Task: estimate the GGA-PBEsol result for Y$_3$CoNi$_2$ in P4/mmm.
Answer: volume 18.3 A^3/atom

Task: estimate the r²SCAN result for Cd$_5$ZnSe$_3$Te$_3$ in P3m1 (remark: without LO-TO splitting).
Answer: highest Γ-point phonon frequency 216 cm⁻¹

Task: estimate the GGA-PBEsol result for CaFe2Al3 in P4/mmm (+2.25% shear strain between [110] and [001]) (remark: doubtful: it relaxed to a cell whose proportions differ from the given one's by over 8%).
Answer: DOS near E$_F$ (about ±0.2 eV) 0.905 states/eV per atom, spin polarisation near the Fermi level -55.70 %, max. atomic spin moment m$_s$ 0.579 μB, strain energy 2.022 meV/atom and shearing stress (τ) 1.944 GPa

Task: estimate the GGA-PBEsol result for LiCa2SbO in P4/mmm (remark: without LO-TO splitting).
Answer: highest Γ-point phonon frequency 317 cm⁻¹

Task: estimate the PET-OMAD-S (machine-learned potential) result for NaGeAs in P6$_3$mc.
Answer: elastic stiffness c44 15.80 GPa, Poisson's ratio ν$_H$ in the Hill approximation 0.243, isotropic aggregate V$_P$ 3.950 km/s, speed of sound (shear waves, polycrystal) 2.300 km/s and elastic-constant Debye temperature T$_D$ 266.1 K

Task: estimate the SG4 result for Sc$_2$CuGa in P4/mmm.
Answer: E$_f$ -0.46 eV/atom

Task: estimate the GGA-PBEsol result for AuCu2SiS4 in I-42m (remark: without LO-TO splitting).
Answer: highest Γ-point phonon frequency 498 cm⁻¹

Task: estimate the HSE result for CaIrSn in P4/nmm (-1.5% (001) biaxial strain).
Answer: DOS near E$_F$ (about ±0.2 eV) 0.412 states/eV per atom, strain energy 5.965 meV/atom and mean in-plane stress σ$_∥$ (positive = tensile) -2.785 GPa

Q: What does GGA-PBEsol give for Au3AgCu2 in P4/mmm?
A: The lowest optical phonon frequency at Γ (imaginary shown as negative) is 54.01 cm⁻¹, the basal-plane ρ$_e$-ph at 300 K is 2.775 micro-ohm cm, the phonon-induced electrical resistivity in the c direction at 300 K is 3.349 micro-ohm cm, the electron-phonon coupling parameter is 0.177 and the electronic mean free path ℓ at 300 K is 31.95 nm.

Task: estimate the GGA-PBEsol result for MnRu$_4$Ga$_3$ in R-3m (remark: not the ground state).
Answer: DOS near E$_F$ (about ±0.2 eV) 0.707 states/eV per atom, spin polarisation near the Fermi level 22.15 %, polycrystalline shear modulus in the Voigt-Reuss-Hill approximation 111.5 GPa, Hill Young's modulus E$_H$ 289.2 GPa, elastic stiffness c11 402.4 GPa and elastic stiffness c12 163.6 GPa

Task: estimate the PET-OMat-S (machine-learned potential) result for BaAs$_2$InS$_4$ in I222.
Answer: volume 25.4 A^3/atom

Task: estimate the r²SCAN result for Cu$_2$CaCl$_4$ in P-42m.
Answer: E$_f$ -1.39 eV/atom